First-principles data

With r2SCAN+rVV10, we obtain for the reaction O-H* + SnMe4 → O-SnMe3* + CH4 (first ligand exchange) on hydroxylated α-Al2O3(0001) surface bearing 15.3 bridging OH per nm² (1.37 nm² cell) a slab HOMO energy vs. vacuum after reaction (any gas-phase product removed) of -5.52 eV, a slab ε_LUMO referenced to the vacuum level (after the step, any evolved gas removed) of -0.75 eV and a Δμ_z per cell (z outward, surface after the step minus surface before, any gaseous product removed) of 0.03 e Å.

Calculations on the reaction O-H* + O-Sn(NMe2)3* → (O)2Sn(NMe2)2* + HNMe2 (later ligand exchange; following O-H* + Sn(NMe2)4 → O-Sn(NMe2)3* + HNMe2; the grafted Sn is bonded to one O of the surface) on Si(100)-2×1 saturated with coadsorbed OH and H (one pair per dimer, all OH on one side of the row) (1.18 nm² cell) with r2SCAN+rVV10 (remark: its k-points omit Γ, so the gap may be too wide) yield a slab HOMO energy vs. vacuum before reaction of -4.22 eV and a vacuum-aligned lowest empty level of the slab before the surface reaction of -2.69 eV.

Calculations on the etch step (*N)(*O)2SiF + H2O(g) → (*N)(*O)SiF(OH) + *OH (H2O breaking the Si-O back bond) on a-Si2N2O slab carrying 1.7 NH2, 3.4 OH and 3.4 NH per nm² of surface (at the Si that starts bonded to F at 1.59, O at 1.62, O at 1.62 and N at 1.70 Å, whose 1.62 Å bond breaks, 1.18 nm² cell) with r2SCAN+rVV10 (remark: one patch of a glass that a learned potential made; one site of one small amorphous model; the surface is metastable, as it has a lower form) yield a slab HOMO energy vs. vacuum before the reaction step of -6.01 eV and a LUMO level of the slab before the etch step (E_vac = 0) of -1.52 eV.

Calculations on the etch step (*Ge)3GeH + N2O(g) → (*Ge)2GeH-O-*Ge + N2(g) (N2O inserting O into the Ge-Ge back bond) on Ge(111), with one H on each top Ge atom (1.25 nm² cell) with r2SCAN+rVV10 (remark: its k-points omit Γ, so the gap may be too wide) yield a slab HOMO energy vs. vacuum before the reaction step of -4.69 eV, a LUMO level of the slab before the etch step (E_vac = 0) of -3.21 eV and a slab HOMO energy vs. vacuum after reaction, with any gas-phase product removed of -4.89 eV.

With r2SCAN+rVV10, we obtain for the reaction O-AlMe(OiPr)* + NH2 → O-AlMe(OCMe2)* + NH3 (hydrogen abstraction by a radical; following O-H* + AlMe2(OiPr) → O-AlMe(OiPr)* + CH4; the grafted Al is bonded to one O and one OH of the surface) on α-cristobalite SiO2(101) with 4.9 single silanols per nm² (1.63 nm² cell) a slab HOMO energy vs. vacuum before reaction of -6.75 eV and a vacuum-aligned lowest empty level of the slab before the surface reaction of -1.47 eV.

Calculations on the etch step H(g) → H (on the site's neighbour Ge), with the surface's Ge-Ge parted (the first reaction of H• near the Ge-Ge back bond of (*Ge)(*Si)(*SiH)GeH) on (2×1)-reconstructed Si0.5Ge0.5(100) surface with each dimer atom terminated by one hydrogen atom (near the site: one Ge that starts bonded to Si at 2.38, Ge at 2.44, Ge at 2.44 and Ge at 2.46 Å, 1.22 nm² cell) with r2SCAN+rVV10 (remark: its k-points omit Γ, so the gap may be too wide; one random arrangement of the alloy) yield a slab HOMO energy vs. vacuum before the reaction step of -5.06 eV and a LUMO level of the slab before the etch step (E_vac = 0) of -3.38 eV.

With r2SCAN+rVV10, we obtain for the etch step *GaCl + *O + HCl(g) → *GaCl-Cl + *O-H (HCl splitting its H-Cl bond; once the site has reacted with 1 HCl) on pristine amorphous InGaZnO4 (at a site with one Ga that starts bonded to O at 1.82, O at 1.85, O at 1.87 and Cl at 2.14 Å, 1.16 nm² cell) (remark: one patch of a glass that a learned potential made) a slab HOMO energy vs. vacuum before the reaction step of -7.44 eV and a LUMO level of the slab before the etch step (E_vac = 0) of -5.62 eV.

Calculations on the reaction B(C2H5)3(g) + NH2* → NH(B(C2H5)2)* + C2H6(g) (exchange with a surface group; the two bonds swap partners) at a surface Al atom on otherwise clean AlN(10-10) (a neighbouring N bears H, 1.23 nm² cell) with r2SCAN+rVV10 (remark: its k-points omit Γ, so the gap may be too wide) yield a slab HOMO energy vs. vacuum before reaction of -5.49 eV, a vacuum-aligned lowest empty level of the slab before the surface reaction of -2.35 eV and a slab HOMO energy vs. vacuum after reaction (any gas-phase product removed) of -5.49 eV.

With r2SCAN+rVV10, we obtain for the etch step *InF3 + HF(g) → *InF3-F + H (on 1 O) (HF splitting its H-F bond) on fluorinated Ia-3 In2O3(111) carrying 10.1 F per square nanometre (at a site with one In that starts bonded to O at 2.09, O at 2.17, O at 2.29, F at 2.11, F at 2.16 and F at 2.24 Å, 1.78 nm² cell) (remark: one edge is a state of the slab's back; the surface has many forms, and lower ones may exist) a slab HOMO energy vs. vacuum before the reaction step of -7.67 eV and a LUMO level of the slab before the etch step (E_vac = 0) of -6.16 eV.

With r2SCAN+rVV10, we obtain for the etch step (*N)2SiCl2 + HF(g) → (*N)SiCl2F + *NH (HF breaking the Si-N back bond; once the site has reacted with 1 HCl; the site also has a dative bond to *NH2) on β-Si3N4(0001) with 6.0 Cl and 6.0 NH per nm² (1.50 nm² cell) (remark: one edge is a state of the slab's back) a slab HOMO energy vs. vacuum before the reaction step of -6.60 eV and a LUMO level of the slab before the etch step (E_vac = 0) of -2.32 eV.

Calculations on the reaction NH2* + MeOH → OMe* + NH3 (surface group's replacement) on GaN (10-10) facet with one Ga–NH2 bond per top Ga and one N–H bond per top N (0.99 nm² cell) with r2SCAN+rVV10 yield a slab HOMO energy vs. vacuum after reaction (any gas-phase product removed) of -5.13 eV, a slab ε_LUMO referenced to the vacuum level (after the step, any evolved gas removed) of -2.57 eV and a Δμ_z per cell (z outward, surface after the step minus surface before, any gaseous product removed) of -0.03 e Å.

Calculations on the reaction O-H* + O-GaMe2* → (O)2GaMe* + CH4 (later ligand exchange; following O-H* + GaMe3 → O-GaMe2* + CH4; the grafted Ga is bonded to two O of the surface) on hydroxylated m-HfO2(001) (7.6 bridging OH nm⁻²) (1.06 nm² cell) with r2SCAN+rVV10 yield a slab HOMO energy vs. vacuum before reaction of -6.45 eV and a vacuum-aligned lowest empty level of the slab before the surface reaction of -2.32 eV.

Calculations on the etch step (*C)3Si• + Cl2(g) → (*C)3SiCl + Cl(g) (the dangling bond taking Cl from Cl2) on H-terminated 4H-SiC(0001) (one H per surface Si atom) (0.98 nm² cell) with r2SCAN+rVV10 (remark: on the hexagonally stacked one of this polytype's two terraces) yield a slab HOMO energy vs. vacuum before the reaction step of -5.37 eV, a LUMO level of the slab before the etch step (E_vac = 0) of -3.63 eV, a slab HOMO energy vs. vacuum after reaction, with any gas-phase product removed of -6.28 eV and a position of the slab's lowest empty electronic level after the step and loss of any gaseous product (vacuum level set to zero) of -3.46 eV.

Calculations on the reaction H2O(g) → OH* + H* (dissociative adsorption; OH goes to the In atom and H to the P atom) at two bonded surface atoms (bare In and bare P) on bare InP(110) (1.47 nm² cell) with r2SCAN+rVV10 (remark: its k-points omit Γ, so the gap may be too wide) yield a slab HOMO energy vs. vacuum before reaction of -5.61 eV and a vacuum-aligned lowest empty level of the slab before the surface reaction of -3.66 eV.

With r2SCAN+rVV10, we obtain for the etch step HBr(g) → Br (held as an anion, near the surface but with no covalent bond to it) + H (on 1 O) (HBr splitting its H-Br bond, starting over Ta and O) on amorphous Ta2O5 with a surface OH density of 4.7 nm⁻² (1.27 nm² cell) (remark: one patch of a glass that a learned potential made; the surface is metastable, as it has a lower form) a slab HOMO energy vs. vacuum before the reaction step of -6.64 eV, a LUMO level of the slab before the etch step (E_vac = 0) of -2.91 eV and a change in the slab's outward dipole per simulation cell from the unreacted surface to the products before desorption of -0.70 e Å.

With r2SCAN+rVV10, we obtain for the CrF3(01-12) surface at its five-coordinated site (1.27 nm² cell) a vacuum-referenced valence-band maximum (VBM) of the slab of -7.92 eV and a LUMO level of the slab relative to vacuum of -6.41 eV.

With r2SCAN+rVV10, we obtain for the reaction C2H5* + H* → C2H6(g) (recombinative desorption) at the two atoms of one dimer (Ga-C2H5 and P-H) on otherwise clean GaP(001)-2×4 with mixed dimers (2.36 nm² cell) (remark: its k-points omit Γ, so the gap may be too wide; the surface rearranged as it relaxed) a slab HOMO energy vs. vacuum before reaction of -4.79 eV, a vacuum-aligned lowest empty level of the slab before the surface reaction of -3.33 eV and a slab HOMO energy vs. vacuum after reaction (any gas-phase product removed) of -4.89 eV.